Calculated properties

Task: estimate the PBEsol result for a (010)-oriented Sc2Pt4AlGe surface [Amm2, No. 38] (5.3 Å thick film).
Answer: surface energy 1.87 J m-2

Q: What does HSE06 give for a (100)-oriented TiCu2 surface [Cmcm, No. 63] (11.8 Å thick film)?
A: The electronic density of states near the Fermi level (within about 0.4 eV) is 0.680 states/eV per atom.

Q: What does OFR2 give for a Hf-for-Ta substitution in KGeTaS5 [P-1, No. 2] (1 out of 6) (remark: doubtful: it includes the strain energy of another functional's geometry)?
A: The ΔE_sub is -0.60 eV.

Task: estimate the HISS result for a (001)-oriented HfTiSi2O8 surface [Immm, No. 71] (9.6 Å thick film).
Answer: theoretical bandgap energy 3.28 eV

Q: What does PBEsol give for a S-for-O substitution (site 1 of 8) in HfTiGe2O8 [Pm, No. 6] (doped with 12.5% sulfur)?
A: The theoretical widest DOS gap near the Fermi level EF is 0.672 eV and the theoretical electronic gap between occupied and empty levels is 0.672 eV.

Q: What does MEAM (force field) give for TiCo5 [Cmmm] (remark: doubtful: it relaxed to a cell whose proportions differ from the given one's by over 8%)?
A: The lowest optical phonon frequency at Γ (imaginary shown as negative) is 158.8 1/cm.

Q: What does PBEsol give for a Sb-for-Bi substitution in YBiO3 [R3c, No. 161] (1 out of 6)?
A: The ΔE_sub is 0.09 eV.

Task: estimate the r2SCAN+SOC result for neutral Zn on the Pt site (site 1 of 3) in Sr2Pt4Zn3Al [P-4m2, No. 115] (calculated in a cell of 40 atoms).
Answer: electronic density of states near the Fermi level (within about 0.4 eV) 0.366 states/eV per atom

Task: estimate the r2SCAN result for HfZr2Fe [Cmc2_1, No. 36].
Answer: electronic density of states near the Fermi level (within about 0.4 eV) 1.141 states/eV per atom and mixing energy relative to Zr3Fe and Hf3Fe in the Cmcm structure -1.066 meV per atom

Task: estimate the r2SCAN0 result for Ca4H7F [P-43m] (remark: doubtful: it includes the strain energy of another functional's geometry).
Answer: mixing energy relative to CaF2 and CaH2 in the Fm-3m structure 0.609 meV per atom

Task: estimate the HSE06 result for a neutral Al self-interstitial in SrCaAl4O8 [Imm2, No. 44] (calculated in a cell of 42 atoms).
Answer: theoretical widest DOS gap near the Fermi level EF 2.734 eV, theoretical electronic gap between occupied and empty levels 1.603 eV, net spin magnetisation per cell 1 μB and largest on-site spin moment 0.071 μB

Task: estimate the MVS result for a Cd-for-Zn substitution (site 2 of 5) in Ag3CuZn12 [P4/mmm, No. 123] (doped with 4.17% cadmium).
Answer: electronic density of states near the Fermi level (within about 0.4 eV) 0.260 states/eV per atom

Q: What does r2SCAN+SOC give for a neutral In-site vacancy (site 2 of 2) in CaIn6Ga [P4/mmm, No. 123] (calculated in a cell of 32 atoms)?
A: The electronic density of states near the Fermi level (within about 0.4 eV) is 0.448 states/eV per atom.

Task: estimate the PBEsol result for Ir substituting for Ge in α-cristobalite GeO2 [P41212] (1 in 8) (remark: doubtful).
Answer: ΔE_sub 5.92 eV

Q: What does SevenNet-l3i5 (machine-learned potential) give for FeIr2Ni [I-4m2, No. 119]?
A: The lowest optical phonon frequency at Γ (imaginary shown as negative) is 103.0 1/cm.

Task: estimate the LDA result for silver tetrathioarsenate [Pmn2_1, No. 31].
Answer: electron band mass 0.11 m_e

Task: estimate the BEEF-vdW result for La3ZnO6 [Cmc2_1, No. 36].
Answer: electronic density of states near the Fermi level (within about 0.4 eV) 0.937 states/eV per atom

Task: estimate the MS-PBEl result for a Hf-for-Ti substitution in TiIr2In [I4/mmm, No. 139] (doped with 20% hafnium).
Answer: electronic density of states near the Fermi level (within about 0.4 eV) 0.281 states/eV per atom

Q: What does r2SCAN give for an In-for-Al substitution (3-fold site) in YAl3C3 [P6_3/mmc, No. 194] (1 out of 18)?
A: The a-axis length is 3.445 angstrom, the unit-cell parameter c is 17.30 angstrom, the doped-site bond distance d_avg, averaged over the 3 nearest neighbours is 2.149 angstrom and the relative change in volume per atom is 1.764 %.

Task: estimate the PBEsol result for Zn substituting for Ga in Ba2Pt5Ga4 [Fmmm] (1 in 12).
Answer: electronic density of states near the Fermi level (within about 0.4 eV) 0.368 states/eV per atom

Task: estimate the HSE06 result for YIr2O6 [P-31m, No. 162] (remark: not the ground state).
Answer: largest on-site spin moment 0.762 μB

Q: What does r2SCAN give for a (001) film of ScHfNi (about 8 Å thick (on the ordered crystal's own axes), with Lu for the outermost Sc) (remark: doubtful: the average over energy may be far from the value at the Fermi level itself, and can even change the other way)?
A: The electronic density of states near the Fermi level (within about 0.2 eV) is 1.024 states/eV per atom.

Task: estimate the PBEsol result for a (11-20)-oriented RbY2TlS4 surface [P-6m2, No. 187] (6.0 Å thick film).
Answer: E_vac − E_CBM 2.42 eV

Q: What does HSE06 give for a slab model of the (010) surface of AgIn5 (about 13 Å thick, with cadmium in place of the outermost indium) (remark: doubtful)?
A: The electronic density of states near the Fermi level (within about 0.2 eV) is 0.356 states/eV per atom.